* Cd3S2Se(11-20) [P3m1], t_film = 4.3 Å: HSE electron affinity χ 3.5 eV
* Ge3C(11-20) [R3m], t_film = 3.7 Å: GGA-PBEsol electron affinity χ 4.1 eV
* MgCdZn2Te4(010) [Cm], t_film = 11.0 Å: GGA-PBEsol electron affinity χ 3.6 eV
* TlTaS3(010) [Pnma], t_film = 3.5 Å: GGA-PBE electron affinity χ 5.1 eV
* zinc-blende gallium nitride(110), t_film = 6.4 Å: r²SCAN electron affinity χ 4.2 eV; vs lab value: GaN (wurtzite, P63mc): electron affinity 4.1 eV (298 K)
* Ge2BiSbTe5(010) [Cm], t_film = 6.1 Å: GGA-PBEsol electron affinity χ 3.8 eV
* α-gallium oxide(0001) [R-3c], t_film = 9.1 Å: r²SCAN electron affinity χ 4.0 eV; vs lab value: Ga2O3 (β): electron affinity 4 eV (bulk)
* Mg2SnZnO4(110) [I4mm], t_film = 8.7 Å: GGA-PBEsol electron affinity χ 3.0 eV
* TaGe2Sb(11-20) [R3m], t_film = 3.7 Å: GGA-PBE electron affinity χ 4.3 eV
* TiSiC2 [R3m], (11-20) surface, 8.0 Å film: HSE03 electron affinity χ 3.3 eV
* Hf2TiS6 [C2/m], nanosheet, 2-layer slab: WC electron affinity χ 5.6 eV
* K2S3 [Cmc21], (100) surface, 11.0 Å film: GGA-PBE electron affinity χ 3.3 eV
* rh-indium oxide(0001), t_film = 4.8 Å: GGA-PBEsol electron affinity χ 4.4 eV; vs lab value: In2O3 (Ia-3): electron affinity 4.5 eV
* GeSb2Se2Te2 [R3m], nanosheet, 1L: r²SCANh (remark: doubtful) electron affinity χ 3.8 eV
* ordered SnS0.5Se1.5 [Pm], nanosheet, 1L: PBEsol+D3(BJ) (remark: doubtful) electron affinity χ 5.3 eV
* CdTe (cadmium telluride), (10-10)-oriented film, approximately 12 Å thick, with S on the outermost Te sites: GGA-PBE electron affinity χ 4.3 eV